Computed values

Q: What does DFT-r2SCAN give for In substituting for Al in NiAs-type AlP in P63/mmc (1 in 18)?
A: The density of electronic states g(E) within roughly 0.4 eV on either side of the Fermi level is 0.172 states/eV per atom.

Q: What does DFT-HSE06 give for a neutral In vacancy in CoPdAu2In in P3m1 (30-atom cell)?
A: The density of electronic states g(E) within roughly 0.4 eV on either side of the Fermi level is 0.357 states/eV per atom, the spin polarization ratio near the Fermi energy is -0.19 %, the total magnetic moment per cell is 0.521 μB and the largest atomic spin magnetic moment is 2.268 μB.

Q: What does DFT-PBEsol give for a neutral vacant Pd site (VPd) in tetragonal Mg5Pd in P4/mmm, tetragonal (24-atom supercell)?
A: The density of electronic states g(E) within roughly 0.4 eV on either side of the Fermi level is 0.388 states/eV per atom.

Task: estimate the DFT-PBEsol result for Zn substituting for In (ZnIn) in hexagonal Ag3In in P63/mmc, hexagonal (1 out of 6).
Answer: density of electronic states g(E) within roughly 0.4 eV on either side of the Fermi level 0.304 states/eV per atom

Q: What does r2SCAN+SOC give for a neutral vacant Sb site (VSb) in trigonal Zr6IrSb2 in P31m, trigonal (27-atom supercell)?
A: The density of electronic states g(E) within roughly 0.4 eV on either side of the Fermi level is 0.875 states/eV per atom.

Q: What does rev-vdW-DF2 give for monoclinic Y4AsP2 in P21/m, monoclinic?
A: The density of electronic states g(E) within roughly 0.4 eV on either side of the Fermi level is 0.601 states/eV per atom.

Task: estimate the DFT (LDA) result for Zr substituting for Al (ZrAl) (6-fold site) in delta-Pd2Al3 in P-3m1, trigonal (11.1% Zr doping).
Answer: density of electronic states g(E) within roughly 0.4 eV on either side of the Fermi level 0.326 states/eV per atom

Task: estimate the DFT-r2SCAN result for Mn substituting for Co (MnCo) (site 1 of 2) in tetragonal Co4NiSi10 in I4/mmm, tetragonal (12.5% Mn doping).
Answer: density of electronic states g(E) within roughly 0.4 eV on either side of the Fermi level 0.283 states/eV per atom and spin polarization ratio near the Fermi energy -6.89 %